{"compound": "NbWC", "space_group": "P4/nmm", "system": "Ta_Nb, 1 in 8", "method": "DFT-PBEsol", "substitution energy [eV]": -0.04}